Computed values

Calculations on the etch step (*N)2(*NH)SiF + HF(g) → (*N)(*NH)SiF2 + *NH (HF breaking the Si-N back bond (to *N), with a neighbouring group of the surface as the proton's relay) on (0001) face of beta-Si3N4 carrying 6.0 OH and 6.0 NH groups per square nanometer (in-plane cell area of 1.50 nm²) with r2SCAN+rVV10 (remark: the surface is metastable, as it has a lower form) yield a zero-point correction to the activation barrier (from the adsorbed state) of 0.02 eV, a zero-point correction to the transition-state energy (relative to the separated reactants) of 0.09 eV, a zero-point correction to the adsorption energy before reaction of 0.08 eV and a zero-point correction to the reaction energy (from the separated reactants to the product) of 0.10 eV.
With r2SCAN+rVV10, we obtain for the reaction Mg-O-H* + Zr(NMe2)4 → Mg-O-Zr(NMe2)3* + HNMe2 (next cycle's ligand exchange; following O-H* + MgCp2 → O-Mg(C5H5)* + CpH and then O-Mg(C5H5)* + H2O → O-Mg(OH)* + CpH; the grafted Mg is bonded to two O and one OH of the surface) on α-cristobalite SiO2(101) slab with 4.9 single Si–OH groups per square nanometer of surface (simulation cell of area 1.63 nm²) (remark: the starting surface has a lower form) a zero-point correction to the activation barrier (from the adsorbed state) of -0.09 eV, a zero-point correction to the transition-state energy (relative to the separated reactants) of -0.05 eV and a zero-point correction to the reaction energy (from the separated reactants to the separated products) of 0.05 eV.
With r2SCAN+rVV10, we obtain for the etch step H2O2(g) → H2O (near the surface, with no covalent bond to it) + O (on the site's own Si and its neighbour Si), with the surface's Si-Si parted (the first reaction of H2O2 near the Si-Si back bond of (*Si)(*SiH)2SiF) on (110) surface of silicon with every outermost atom terminated by a single hydrogen atom (in-plane cell area of 1.25 nm²) (remark: a structure isn't fully relaxed) a zero-point correction to the activation barrier (from the adsorbed state) of -0.05 eV and a zero-point correction to the transition-state energy (relative to the separated reactants) of 0.00 eV.